| compound | space group | functional | remark | net magnetic moment μ [μB per atom] |
|---|---|---|---|---|
| D019 MoCo3 | - | PBE | - | 0.24 |
| cubic V4Fe3Ir4Be5 | P-43m | r²SCAN | - | 0.00 |
| rhombohedral GdOBr | R-3m | r²SCAN+rVV10 | - | 0.00 |
| tetragonal Ba3ScS4Cl | I4/mcm | r²SCAN | - | 0.00 |
| orthorhombic RbMgI3 | Pnma | r²SCAN+rVV10 | - | 0.00 |
| monoclinic Ir3PtSi4 | Pm | r²SCAN | - | 0.00 |
| Ho3RhAu2Cd3 | P-62m | r²SCAN | 4f moments left out | 0.00 |
| cubic SrZrF6 | Fm-3m | PBE0 | - | 0.00 |
| NaSe | P63/mmc | HSE06 | - | 0.00 |
| tetragonal NaAu2P | I41/amd | r²SCAN+rVV10 | - | 0.00 |
| orthorhombic BaReO4Br | Pmn21 | r²SCAN | - | 0.00 |
| monoclinic NaAgBi2O4 | C2 | r²SCAN | - | 0.00 |